Simulation summary

At the r2SCAN+SOC level, Ni₉Ti₂Zr (0001) [R-3m, rhombohedral] (12.5 Å thick film) shows an electron work function of 4.96 eV.